Simulation summary

r2SCAN shifted to the HSE06 gap gives Na3LiZnTeO6 (C2, No. 5) a direct absorption edge (α = 1 μm⁻¹) of 5.14 eV, a calculated absorption edge offset above Eg of 0.84 eV, a direct absorption edge (α = 10 μm⁻¹) of 5.52 eV, an α_dir(589 nm) of 0.00 per μm and a maximum theoretical PV efficiency for a 0.5-micrometer-thick absorber (direct absorption only) of 0.0 %.
r2SCAN+rVV10 shifted to the HSE06 gap gives CsICl6 (C2/c, No. 15) a direct absorption edge (α = 1 μm⁻¹) of 3.13 eV, a calculated absorption edge offset above Eg of 0.13 eV, a direct absorption edge (α = 10 μm⁻¹) of 3.19 eV, an α_dir(589 nm) of 0.00 per μm and a maximum theoretical PV efficiency for a 0.5-micrometer-thick absorber (direct absorption only) of 3.0 %.
r2SCAN+U shifted to the HSE06 gap predicts that CrO(PO4) (Cc) has a direct absorption edge (α = 1 μm⁻¹) of 3.39 eV, a calculated absorption edge offset above Eg of 0.16 eV, a direct absorption edge (α = 10 μm⁻¹) of 4.00 eV, an α_dir(589 nm) of 0.00 per μm and a maximum theoretical PV efficiency for a 0.5-micrometer-thick absorber (direct absorption only) of 1.7 %.
r2SCAN+U+rVV10 shifted to the HSE06 gap predicts that Na5CrBr8 (Cmmm, No. 65) has a direct absorption edge (α = 1 μm⁻¹) of 3.45 eV, a calculated absorption edge offset above Eg of 0.13 eV, a direct absorption edge (α = 10 μm⁻¹) of 3.54 eV, an α_dir(589 nm) of 0.00 per μm and a maximum theoretical PV efficiency for a 0.5-micrometer-thick absorber (direct absorption only) of 1.5 %.
r2SCAN+U shifted to the HSE06 gap predicts that Na5LiCo2(CO3)2(PO4)2 (P1) has a direct absorption edge (α = 1 μm⁻¹) of 5.63 eV, a calculated absorption edge offset above Eg of 0.89 eV, a direct absorption edge (α = 10 μm⁻¹) of 6.50 eV, an α_dir(589 nm) of 0.00 per μm and a maximum theoretical PV efficiency for a 0.5-micrometer-thick absorber (direct absorption only) of 0.0 %.
r2SCAN shifted to the HSE06 gap with spin–orbit coupling gives Y2O2IBr (P4mm) a direct absorption edge (α = 1 μm⁻¹) of 4.99 eV, a calculated absorption edge offset above Eg of 0.60 eV, a direct absorption edge (α = 10 μm⁻¹) of 5.42 eV, an α_dir(589 nm) of 0.00 per μm and a maximum theoretical PV efficiency for a 0.5-micrometer-thick absorber (direct absorption only) of 0.0 %.
r2SCAN+rVV10 shifted to the HSE06 gap gives K4La3BiS8 (R-3m, No. 166) a direct absorption edge (α = 1 μm⁻¹) of 3.76 eV, a calculated absorption edge offset above Eg of 0.41 eV, a direct absorption edge (α = 10 μm⁻¹) of 3.91 eV, an α_dir(589 nm) of 0.00 per μm and a maximum theoretical PV efficiency for a 0.5-micrometer-thick absorber (direct absorption only) of 0.4 %.
r2SCAN+rVV10 shifted to the HSE06 gap predicts that indium thiobromide (InSBr) (P21/c, No. 14) has a direct absorption edge (α = 1 μm⁻¹) of 3.41 eV, a calculated absorption edge offset above Eg of 0.19 eV, a direct absorption edge (α = 10 μm⁻¹) of 4.07 eV, an α_dir(589 nm) of 0.00 per μm and a maximum theoretical PV efficiency for a 0.5-micrometer-thick absorber (direct absorption only) of 1.8 %.
r2SCAN+rVV10 shifted to the HSE06 gap gives NaErMgCl6 (P-31c, No. 163) (remark: 4f levels left out) a direct absorption edge (α = 1 μm⁻¹) of 6.76 eV, a calculated absorption edge offset above Eg of 0.13 eV, a direct absorption edge (α = 10 μm⁻¹) of 6.98 eV, an α_dir(589 nm) of 0.00 per μm and a maximum theoretical PV efficiency for a 0.5-micrometer-thick absorber (direct absorption only) of 0.0 %.
r2SCAN shifted to the HSE06 gap predicts that B-Ta2O5 (C2/c) has a direct absorption edge (α = 1 μm⁻¹) of 5.00 eV, a calculated absorption edge offset above Eg of 0.27 eV, a direct absorption edge (α = 10 μm⁻¹) of 5.20 eV, an α_dir(589 nm) of 0.00 per μm and a maximum theoretical PV efficiency for a 0.5-micrometer-thick absorber (direct absorption only) of 0.0 %.
r2SCAN+rVV10 shifted to the HSE06 gap gives C11H13NO3S (P-1, No. 2) a direct absorption edge (α = 1 μm⁻¹) of 3.61 eV, a calculated absorption edge offset above Eg of 0.01 eV, a direct absorption edge (α = 10 μm⁻¹) of 3.66 eV, an α_dir(589 nm) of 0.00 per μm and a maximum theoretical PV efficiency for a 0.5-micrometer-thick absorber (direct absorption only) of 0.9 %.
r2SCAN shifted to the HSE06 gap predicts that Ac2O2(O2) (C2/m, No. 12) has a direct absorption edge (α = 1 μm⁻¹) of 5.34 eV, a calculated absorption edge offset above Eg of 0.32 eV, a direct absorption edge (α = 10 μm⁻¹) of 6.07 eV, an α_dir(589 nm) of 0.00 per μm and a maximum theoretical PV efficiency for a 0.5-micrometer-thick absorber (direct absorption only) of 0.0 %.
r2SCAN shifted to the HSE06 gap with spin–orbit coupling predicts that Ra2TeF2 (I4/mmm, No. 139) has a direct absorption edge (α = 1 μm⁻¹) of 3.31 eV, a calculated absorption edge offset above Eg of 0.22 eV, a direct absorption edge (α = 10 μm⁻¹) of 3.92 eV, an α_dir(589 nm) of 0.00 per μm and a maximum theoretical PV efficiency for a 0.5-micrometer-thick absorber (direct absorption only) of 2.4 %.
r2SCAN shifted to the HSE06 gap gives Li6NBr3 (P21/c) a direct absorption edge (α = 1 μm⁻¹) of 3.65 eV, a calculated absorption edge offset above Eg of 0.17 eV, a direct absorption edge (α = 10 μm⁻¹) of 4.46 eV, an α_dir(589 nm) of 0.00 per μm and a maximum theoretical PV efficiency for a 0.5-micrometer-thick absorber (direct absorption only) of 0.8 %.
r2SCAN shifted to the HSE06 gap predicts that La2SiO5 (C2/c) has a direct absorption edge (α = 1 μm⁻¹) of 6.47 eV, a calculated absorption edge offset above Eg of 0.19 eV, a direct absorption edge (α = 10 μm⁻¹) of 6.86 eV, an α_dir(589 nm) of 0.00 per μm and a maximum theoretical PV efficiency for a 0.5-micrometer-thick absorber (direct absorption only) of 0.0 %.
r2SCAN shifted to the HSE06 gap gives AgMoO2(PO4) (P21/c, No. 14) a direct absorption edge (α = 1 μm⁻¹) of 3.41 eV, a calculated absorption edge offset above Eg of 0.06 eV, a direct absorption edge (α = 10 μm⁻¹) of 3.66 eV, an α_dir(589 nm) of 0.00 per μm and a maximum theoretical PV efficiency for a 0.5-micrometer-thick absorber (direct absorption only) of 1.7 %.